First-principles data

Task: estimate the PBEsol on r2SCAN geometries result for Sb_Ni in a-Ni50Ta50 (mean over sites) (remark: not checked against measurements; a learned potential made the glass; only 2 sites gave a value; sites were chosen for an easy hop of the host's atom).
Answer: attractive interaction energy with a neighbouring Ni vacancy (negative if repulsive) 0.45 eV

Task: estimate the PBEsol on r2SCAN geometries result for a Re substitutional on Al in Al3Sc (Pm-3m, cubic) (remark: not checked against measurements).
Answer: solution energy of Re relative to bulk Re and bulk Al 0.64 eV

Task: estimate the ωB97M-V/C-PCM//B3LYP-D4 result for Si–Si bond breaking in SiF3–SiF3 by the F⁻ ion in aqueous medium, a molecular cluster model of silicon (3 further explicit waters, etchant at 1 mol/L, associative path) (remark: this method missed its lab check; no saddle was found, so a constrained structure stands in for it).
Answer: relative Gibbs energy of TS1 (Si-O bond forming and H transfer, 25 °C, separated reactants taken as zero) 8.9 kJ mol⁻¹

Q: What does HSE06 give for an In substitutional on Hf in ferroelectric orthorhombic HfO2 (charge -2, spin 1/2, about C1 symmetry, nucleus: O with 3 Hf at 2.08 to 2.17 Å, 2.53 Å from the atom with the most spin) (remark: this charge is never the stable one; the electron may be partly the host's own)?
A: The oxygen-17 hyperfine interaction tensor eigenvalue closest to zero is -52.6 MHz, the ¹⁷O principal hyperfine coupling constant (middle by magnitude) is -53.0 MHz, the ¹⁷O A-tensor eigenvalue of largest magnitude is -67.4 MHz and the core-polarization contribution to the ¹⁷O isotropic hyperfine coupling constant is 2.81 MHz.

Q: What does RPBE on r2SCAN geometries give for Pt diffusing by the vacancy mechanism in Pd2Si (P-62m, hexagonal) (on Pd's site, paired with a vacancy of Pd) (remark: not checked against measurements; activation energies built on it missed their lab check)?
A: The migration energy along [001] is 0.96 eV, the upper bound on the 3D migration barrier is 1.16 eV and the maximum saddle-point energy of the dopant-moving jumps, with the lowest dopant–vacancy pair as zero is 0.93 eV.

Q: What does HSE06-D3(BJ)//r2SCAN+rVV10 give for the reaction H2O(g) + C2H5* → OH* + C2H6(g) (exchange with a surface group; the molecule's H atom bonds to the surface group's C atom, and the rest of the molecule stays on the surface) at a surface Al atom on otherwise H-covered AlN(0001) (H on three top atoms in four, a neighbouring Al bears H, 1.00 nm² cell) (remark: its k-points omit Γ, so the gap may be too wide; the surface rearranged as it relaxed)?
A: The slab LUMO energy relative to vacuum after the reaction step (any gaseous product removed) is -3.24 eV.

Task: estimate the r2SCAN molecular dynamics result for the recoil ejection of SiCl3 from the surface of H-terminated Si(111) (one H per surface Si) after addition of 5.2 HCl per nm² (kick along the outward normal to the group SiCl3 as a whole, which has 1 Si-Si bond to the surface and whose Si lies 1.72 Å below the highest atom, 1.15 nm² cell at 0 K, one trajectory after a recoil of 6.102 eV, the departing fragment being the kicked atoms with any ligands that hung on them, less any that have broken away).
Answer: M_frag (atomic spheres) at 185.59 fs 0.00 Bohr magnetons

Task: estimate the r²SCAN result for w-Zn0.67Mg0.33O with 4.17% In and 2.08% compensating vacancies on the cation sublattice (stress-free, one quasi-random Zn29Mg16In2O48 cell, single domain) (remark: not checked against measurements; functionals disagree widely).
Answer: piezoelectric coefficient e33 1.83 C m⁻²

Q: What does rev-vdW-DF2//r2SCAN+rVV10 give for the reaction SiCl3* → SiCl2* + Cl* (further dissociation; following Si2Cl6 → SiCl3* + SiCl3*; the grafted Si is bonded to one N of the surface; SiCl3 = trichlorosilyl) on bare β-Si3N4(0001) (1.50 nm² cell) (remark: not checked against measurements; the starting surface has a lower form)?
A: The reaction energy to the product, at the best site found is -0.69 eV.

Q: What does PBEsol (partly with r2SCAN force constants) + T-matrix and Boltzmann transport give for an As substitutional on Te in ZnTe (F-43m, cubic) (charge -1, no free-carrier scattering, 1e20 defects/cm³) (remark: the same calculation in r2SCAN missed its lab check on dopants that give free carriers; the defect's scattering is probably a little low)?
A: The κph at room temperature for a 20 nm phonon-boundary scattering length is 2.72 W/mK, the κph at room temperature for a 100 nm phonon-boundary scattering length is 5.81 W/mK and the κph at room temperature for a 1000 nm phonon-boundary scattering length is 12.3 W/mK.

Q: What does transition-state theory with Eckart tunneling on PBE0-D3(BJ)//ωB97X-D3(BJ) give for the gas-phase conversion of BBr3 to BBr2NHC(CH3)3 via protonolysis by (CH3)3CNH2 with release of HBr (remark: the same calculation in ωB97M-V missed its lab check on rates; overstated, as the saddle lies below the reactants)?
A: The log10(k∞/cm³ molecule⁻¹ s⁻¹) at 100 °C is -11.9, the log10(k∞/cm³ molecule⁻¹ s⁻¹) at 200 °C is -12.6, the log10(k∞/cm³ molecule⁻¹ s⁻¹) at 300 °C is -13.1 and the log10(k∞/cm³ molecule⁻¹ s⁻¹) at 400 °C is -13.4.

Task: estimate the LAK on r2SCAN geometries result for an O atom (bonded to 1 Ga and 3 Zn; 3.33 Å from the defect) at an O vacancy (charge 0; the missing O was bonded to 2 Ga and 1 Zn; nearest metals Ga at 1.4 Å, Zn at 1.9 Å, Ga at 2.0 Å, Ga at 3.3 Å and Ga at 3.4 Å) in a-GaZnO (Ga:Zn = 1:1) (remark: such values missed their lab check; a learned potential made the glass).
Answer: ¹⁷O C_Q -3.38 MHz

Q: What does ωB97X-D3(BJ) give for the transition state for gas-phase oxidative addition of CH3CH2I to IrCl3 to give Ir(C2H5)Cl3I (triplet path)?
A: The imaginary-mode wavenumber (magnitude) is 301 cm⁻¹, the length of the extra iridium-hydrogen bond connecting the two reaction partners is 1.90 Å, the MBO of the extra Ir–H bond between the two reactants is 0.23, the q_Hirshfeld (first reactant fragment) is -0.24 e and the sum of atomic spin populations over the first reactant is 1.80.

Task: estimate the HSE06 result for a defect pair of a Si substitutional on B and an O substitutional on N in h-BN (P63/mmc, hexagonal) (at the measured lattice, charge +1, spin 1/2, about Cs symmetry, nucleus: Si with 2 N at 1.68 Å and 1 O at 1.75 Å, part of the defect and with the most spin) (remark: the isotropic part lacks core polarization).
Answer: ²⁹Si isotropic hf coupling (Axx + Ayy + Azz)/3 -1094 MHz and ²⁹Si anisotropic hyperfine parameter b (with A∥ = a + 2b) -62.4 MHz

Task: estimate the r²SCAN result for an O atom (bonded to 3 In; 3.88 Å from the defect) at an O vacancy holding two H (charge +2; as one H on metal and a hydroxyl; the missing O was bonded to 4 In; nearest metals In at 2.0 Å, In at 2.3 Å, In at 2.4 Å, In at 2.9 Å and In at 4.0 Å) in In2O3 with an amorphous structure (remark: such values missed their lab check; a learned potential made the glass).
Answer: ¹⁷O C_Q 5.34 MHz and asymmetry parameter η of the electric field gradient tensor 0.62

Task: estimate the optB86b-vdW on r2SCAN geometries result for La migration by the vacancy mechanism in Ti2CN (I41/amd) (an ordered alloy, on Ti's site, paired with a vacancy of Ti) (remark: not checked against measurements).
Answer: Eb(solute–vacancy), with Eb > 0 for attraction 0.55 eV